[r2SCAN+SOC] CrB-type ZrSi, Ti dopant on a Zr site, 1 in 12: density of states within about 0.4 eV of the Fermi energy = 0.333 states/eV per atom
[HSEsol] trigonal IrSn (P-3m1), Lu dopant on a Sn site, 1 in 18: density of states within about 0.4 eV of the Fermi energy = 0.293 states/eV per atom
[r2SCAN-L] trigonal ZrTiSe2Te2 (P3m1), Br dopant on a Te site (next to 3 Ti), 1 in 8: density of states within about 0.4 eV of the Fermi energy = 0.544 states/eV per atom
[r2SCAN+D3(BJ)] Nb2Mo2S7Se (P3m1), Br substituting for S (site 1 of 7), 1 in 21: density of states within about 0.4 eV of the Fermi energy = 0.331 states/eV per atom
[HSE] trigonal Hf2Ta3VC6 (P3m1), neutral Ta vacancy defect (site 2 of 3), 48-atom cell: density of states within about 0.4 eV of the Fermi energy = 0.198 states/eV per atom
[GGA-PBEsol] tetragonal CaNbRh (P4/nmm), Ba dopant on a Ca site, 1 in 8: density of states within about 0.4 eV of the Fermi energy = 0.753 states/eV per atom
[GGA-PBEsol] MoSi2-type Ti2Pd, Au dopant on a Pd site, 1 in 9: density of states within about 0.4 eV of the Fermi energy = 0.792 states/eV per atom
[HSE] trigonal YPdTl (P31m), neutral Pd antisite on the Tl site, 27-atom cell: density of states within about 0.4 eV of the Fermi energy = 0.507 states/eV per atom
[HSE12s] hexagonal Zr3GeN2 (P63/mmc): density of states within about 0.4 eV of the Fermi energy = 0.288 states/eV per atom
[r2SCAN+rVV10] orthorhombic Fe3O4 (Amm2), Ni dopant on a Fe site (site 1 of 2), 1 in 18: density of states within about 0.4 eV of the Fermi energy = 0.253 states/eV per atom, spin polarization ratio near the Fermi energy = -1.42 %, cell spin magnetic moment = 2.007 Bohr magnetons, largest atomic spin magnetic moment = 3.909 Bohr magnetons
[SCAN+rVV10] hR6-CaSi2, neutral Si vacancy defect (site 1 of 2), 24-atom cell (remark: doubtful): density of states within about 0.4 eV of the Fermi energy = 0.194 states/eV per atom
[r²SCAN] orthorhombic Zr4CoCu3 (Pmm2), neutral Zr vacancy defect (next to 7 Cu), 32-atom cell: density of states within about 0.4 eV of the Fermi energy = 0.904 states/eV per atom
[BEEF-vdW] hexagonal Sr2RuGa3 (P63/mmc): density of states within about 0.4 eV of the Fermi energy = 0.592 states/eV per atom
[GGA-PBEsol] cubic Ta3Sn (Pm-3n), Li dopant on a Sn site, 1 in 8: density of states within about 0.4 eV of the Fermi energy = 1.071 states/eV per atom
[MS0] cubic InCoSb (F-43m): density of states within about 0.4 eV of the Fermi energy = 0.638 states/eV per atom
[r2SCAN+D3(BJ)] Ga6NAs4Sb (Cm), neutral As vacancy (site 2 of 4), 36-atom cell: density of states within about 0.4 eV of the Fermi energy = 0.108 states/eV per atom
[r²SCAN] anti-NiAs-type NbN, Ge dopant on a Nb site, 1 in 18: density of states within about 0.4 eV of the Fermi energy = 0.244 states/eV per atom
[r2SCAN+SOC] tetragonal YPt2Zn (P4/mmm), neutral Pt antisite on the Y site, 32-atom cell: density of states within about 0.4 eV of the Fermi energy = 0.298 states/eV per atom
[optPBE-vdW] orthorhombic Fe3Ni4Pd (Cmmm): density of states within about 0.4 eV of the Fermi energy = 0.863 states/eV per atom, spin polarization ratio near the Fermi energy = -49.34 %, largest atomic spin magnetic moment = 2.760 Bohr magnetons
[DFT-LDA] trigonal Ti2Si (P31m), neutral Ti vacancy defect (11-fold site), 27-atom cell: density of states within about 0.4 eV of the Fermi energy = 0.912 states/eV per atom
[GGA-PBEsol] monoclinic ScZrFeSiGe (Cm): density of states within about 0.4 eV of the Fermi energy = 0.703 states/eV per atom, ΔE_mix vs. C2/m ScZrFeGe2 and C2/m ScZrFeSi2 = 0.279 meV/atom
[GGA-PBEsol] tetragonal SnAs (I4mm), neutral As vacancy defect, 32-atom cell: density of states within about 0.4 eV of the Fermi energy = 0.357 states/eV per atom
[r²SCAN] Ti5Nb3C4 (Cm), neutral Nb vacancy (site 2 of 2), 24-atom cell: density of states within about 0.4 eV of the Fermi energy = 0.559 states/eV per atom
[HSE] monoclinic HfNb2C2 (C2/m), vanadium dopant on a Nb site, 1 in 14: density of states within about 0.4 eV of the Fermi energy = 0.249 states/eV per atom
[r2SCAN+D3(BJ)] orthorhombic Sc3PtC (Imma): density of states within about 0.4 eV of the Fermi energy = 0.783 states/eV per atom
[PBEsol+SOC] delafossite CuFeO2, Mn dopant on a Fe site, 1 in 7: density of states within about 0.4 eV of the Fermi energy = 0.665 states/eV per atom, cell spin magnetic moment = 30.04 Bohr magnetons, largest atomic spin magnetic moment = 3.754 Bohr magnetons, maximum absolute local orbital moment = 0.036 Bohr magnetons
[TM] rhombohedral FeCo2NiSe6 (R3), neutral Se self-interstitial, 30-atom cell: density of states within about 0.4 eV of the Fermi energy = 0.613 states/eV per atom
[BEEF-vdW] rhombohedral Zr2B (R-3m), C dopant on a B site, 1 in 8: density of states within about 0.4 eV of the Fermi energy = 0.711 states/eV per atom
[r²SCAN] orthorhombic YCuMnTe3 (Cmcm): density of states within about 0.4 eV of the Fermi energy = 0.088 states/eV per atom, spin polarization ratio near the Fermi energy = 27.46 %, largest atomic spin magnetic moment = 4.394 Bohr magnetons
[r2SCAN+SOC] monoclinic Pd2InF8 (C2/m), neutral F vacancy defect (site 3 of 3), 33-atom cell (remark: doubtful: the average over energy may be far from the value at the Fermi level itself, and can even change the other way): density of states within about 0.4 eV of the Fermi energy = 0.254 states/eV per atom
[r²SCAN] tetragonal Sc3Pt2Au (P4/mmm), neutral Pt vacancy defect, 24-atom cell (remark: doubtful: the average over energy may be far from the value at the Fermi level itself, and can even change the other way): density of states within about 0.4 eV of the Fermi energy = 0.646 states/eV per atom
[r²SCAN] orthorhombic Mg2Sc4Sn3Si (Amm2): density of states within about 0.4 eV of the Fermi energy = 0.427 states/eV per atom, ΔE_mix vs. P4/mbm MgSc2Sn2 and P4/mbm MgSc2Si2 = 23.29 meV/atom